DFT results

* Cr1 Cu2 Ga1 O4 (10-10) surface in P-3m1, CuO2 termination above GaCr, from the bulk band edges: HSE06 hybrid DFT ionization energy 5.94 eV
* Ge1 Te2 (001) surface in I-42d, Ge termination above 2 Te, from the bulk band edges: HSE06 hybrid DFT ionization energy 5.47 eV